First-principles data

TiTaCu<sub>6</sub> (space group Pmm2, no. 25)
functional: PET-MAD-S 1.6 (machine-learned potential)
shear modulus (Hill average): 56.32 GPa
Young's modulus (Hill average): 150.8 GPa
Poisson's ratio (Hill average): 0.339
longitudinal speed of sound in a polycrystal: 4.836 km/s
transverse speed of sound in a polycrystal: 2.388 km/s
elastic Debye temperature: 341.0 K

Y<sub>2</sub>GaSn<sub>2</sub>As (space group Amm2, no. 38)
functional: PET-MAD-S 1.6 (machine-learned potential)
remark: doubtful: it relaxed to a cell whose proportions differ from the given one's by over 8%
volume: 23.9 Å³ per atom

CaNi4S8 (space group R-3m)
functional: PBE
remark: not the ground state
net magnetic moment: 0.13 μB per atom

RhCo (space group P-6m2, no. 187)
functional: WC
density of states within about 0.2 eV of the Fermi level: 1.059 states/eV per atom
mean Fermi velocity: 3.669 10⁵ m/s
spin polarisation near the Fermi level: -24.64 %
largest spin moment on one atom: 2.014 μB

Sb2SSeTe (space group R3m)
functional: B3LYP
remark: doubtful: the step to a band edge, which was taken from another method's bands, may not hold here
calculated band gap: 1.05 eV

TiNb<sub>2</sub>N<sub>3</sub> (space group P-3m1, no. 164)
functional: PBE
lattice constant a: 3.071 Å
lattice constant c: 15.27 Å
density: 7.340 g/cm³
mean distance to the nearest neighbour: 2.169 Å

ordered Cd<sub>0.2</sub>Hg<sub>0.4</sub>Zn<sub>0.4</sub>S (space group Imm2, no. 44), +1.5% biaxial strain in the (010) plane, other dimensions held
functional: PBE
hole mass (harmonic mean over directions): 0.199 m_e
energy relative to the unstrained cell: 3.696 meV/atom
mean in-plane stress, positive in tension: 1.780 GPa

trigonal GST-225, +1% uniaxial strain along [1-100]
functional: rev-vdW-DF2
energy relative to the unstrained cell: 0.585 meV/atom
uniaxial stress, positive in tension: 0.637 GPa

ordered ZnTe<sub>0.75</sub>S<sub>0.25</sub> (space group Cm, no. 8)
functional: LDA
calculated smallest direct gap: 0.521 eV

IrHf<sub>2</sub>TaO<sub>8</sub> (space group Cmm2, no. 35)
functional: LDA
remark: doubtful
mean electron effective mass: 0.59 electron masses

SnRuSrBaO6 (space group I-4)
functional: HSEsol
largest spin moment on one atom: 1.194 μB

SrSnBr<sub>4</sub> (space group P4/nmm, no. 129), at 3 GPa
functional: optB88-vdW
hole mass (harmonic mean over directions): 0.900 m_e